Computed values

## BiSb3O9 [P21/m], point defect Sn(Bi)
HSE06 results
E(+/0) - E_VBM: 1.98 eV
E_CBM - E(+/0): 1.70 eV
E(0/-) - E_VBM: 2.06 eV
E_CBM - E(0/-): 1.62 eV

## ordered BeSn0.5Si0.5As2 [I-4], point defect Vac(Sn)
r2SCAN with HSE06 band edges results
remark: further charges may be stable
E(+/0) - E_VBM: 0.48 eV
E_CBM - E(+/0): 0.83 eV
E(0/2-) - E_VBM: 1.09 eV
E_CBM - E(0/2-): 0.23 eV
E(2-/3-) - E_VBM: 1.28 eV
E_CBM - E(2-/3-): 0.03 eV

## zinc thiogallate (ZnGa2S4) [P-42m], point defect S(i)
HSE06 results
remark: further charges may be stable
E(2+/0) - E_VBM: 0.77 eV
E_CBM - E(2+/0): 2.41 eV

## lanthanum rhodate (LaRhO3) [Pnma], point defect Cl(O), site 8d at 0.2 0.55 0.7
DD-RSH-CAM results
remark: further charges may be stable
E(+/0) - E_VBM: 2.00 eV
E_CBM - E(+/0): 0.61 eV

## θ-Al2O3 [C2/m], Mg on Al's site next to Mg on Al's site
HSE06 results
E(+/0) - E_VBM: 0.50 eV
E_CBM - E(+/0): 6.07 eV
E(0/-) - E_VBM: 0.71 eV
E_CBM - E(0/-): 5.86 eV
E(-/2-) - E_VBM: 1.01 eV
E_CBM - E(-/2-): 5.56 eV

## polar orthorhombic hafnia [Pca21], La(Hf)–La(Hf)
r2SCAN results
remark: the host may rearrange around La_Hf–La_Hf(+1)
E(+/0) - E_VBM: 0.07 eV

## CsAs2Se3 [Pnma], point defect I(Se), site 4c at 0.09 0.25 0.59
r2SCAN+rVV10 with HSE06 band edges results
E(+/0) - E_VBM: 1.21 eV
E_CBM - E(+/0): 0.87 eV
E(0/-) - E_VBM: 1.35 eV
E_CBM - E(0/-): 0.73 eV

## bismuth oxyiodate (BiO(IO3)) [Pca21], point defect Vac(Bi)
r2SCAN+rVV10 with HSE06 band edges results
E(2+/+) - E_VBM: 0.57 eV
E_CBM - E(2+/+): 2.98 eV
E(+/3-) - E_VBM: 1.21 eV
E_CBM - E(+/3-): 2.33 eV

## Zr2Pt2GaBi [I-42d], point defect Vac(Ga)
DD-RSH-CAM results
remark: further charges may be stable
E(2-/3-) - E_VBM: 0.86 eV
E_CBM - E(2-/3-): 0.19 eV

## calcium gallate (CaGa2O4) [Pna21], point defect Pr(Ca), site 4a at 0.11 0.0 0
HSE06 results
remark: 4f levels left out
E(+/0) - E_VBM: 4.83 eV
E_CBM - E(+/0): 0.04 eV

## RbNdMo2O8 [Pbcn], point defect H(i)
r2SCAN with HSE06 band edges results
remark: 4f levels left out
E(+/0) - E_VBM: 3.93 eV
E_CBM - E(+/0): 1.20 eV
E(0/-) - E_VBM: 4.48 eV
E_CBM - E(0/-): 0.65 eV

## BeZnGe2As4 [I-42m], point defect Al(Zn)
HSE06 results
E(+/0) - E_VBM: 0.45 eV
E_CBM - E(+/0): 0.01 eV

## Rb2NaAl6F21 [C2], point defect H(i)
r2SCAN with HSE06 band edges results
remark: By its imaginary polar vibration the perfect crystal would distort at 0 K, and these numbers are for the undistorted form
E(+/0) - E_VBM: 6.85 eV
E_CBM - E(+/0): 2.72 eV
E(0/-) - E_VBM: 6.92 eV
E_CBM - E(0/-): 2.65 eV

## BaMgAsF [P4/nmm], point defect O(F)
HSE06 results
E(0/-) - E_VBM: 0.09 eV
E_CBM - E(0/-): 2.11 eV

## bismuth indate (BiInO3) [Pna21], vanadium incorporated on the In sublattice
r2SCAN with HSE06 band edges results
E(2+/+) - E_VBM: 1.96 eV
E_CBM - E(2+/+): 2.21 eV
E(+/0) - E_VBM: 2.45 eV
E_CBM - E(+/0): 1.72 eV
E(0/-) - E_VBM: 3.17 eV
E_CBM - E(0/-): 1.01 eV

## orpiment (arsenic(III) sulfide) [P21/c], point defect Cr(As), site 4e at 0.38 0.18 0.01
r2SCAN+rVV10 with HSE06 band edges results
E(+/0) - E_VBM: 0.41 eV
E_CBM - E(+/0): 2.31 eV
E(0/-) - E_VBM: 1.97 eV
E_CBM - E(0/-): 0.75 eV

## YCuS2 [Pnma], point defect Y(i)
r2SCAN with HSE06 band edges results
E(3+/2+) - E_VBM: 1.61 eV
E_CBM - E(3+/2+): 1.06 eV
E(2+/+) - E_VBM: 2.06 eV
E_CBM - E(2+/+): 0.61 eV
E(+/0) - E_VBM: 2.53 eV
E_CBM - E(+/0): 0.14 eV

## As2Se2S [C2/m], point defect Vac(Se), site 4i at 0.48 0 0.72
DD-RSH-CAM results
E(2+/2-) - E_VBM: 0.65 eV
E_CBM - E(2+/2-): 0.38 eV

## sulvanite-type copper tantalum sulfide, point defect Ta(i)
HSE06 results
E(0/-) - E_VBM: 2.77 eV
E_CBM - E(0/-): 0.15 eV

## BiTa3O9 [P21/m], Bi vacancy
r2SCAN with HSE06 band edges results
remark: By its imaginary polar vibration the perfect crystal would distort at 0 K, and these numbers are for the undistorted form
E(+/3-) - E_VBM: 0.83 eV
E_CBM - E(+/3-): 3.42 eV

## rock-salt PbTe [Fm-3m], La on Pb's site
r2SCAN+rVV10 with HSE06 band edges results
remark: further charges may be stable
E(+/0) - E_VBM: 1.15 eV
E_CBM - E(+/0): 0.00 eV

## beta-lithium phosphate, point defect C(O), site 4b at 0.21 0.69 0.4
r2SCAN with HSE06 band edges results
E(-/2-) - E_VBM: 6.41 eV
E_CBM - E(-/2-): 1.60 eV

## CaAl2Si2-type BaMg2As2, point defect Vac(Mg)
HSE06 results
E(-/2-) - E_VBM: 0.54 eV
E_CBM - E(-/2-): 1.13 eV

## TlRe3Se4Cl2 [P-1], point defect Vac(Re), site 2i at 0.28 0.42 0.02
HSE06 results
E(-/2-) - E_VBM: 1.56 eV
E_CBM - E(-/2-): 0.63 eV
E(2-/3-) - E_VBM: 2.09 eV
E_CBM - E(2-/3-): 0.09 eV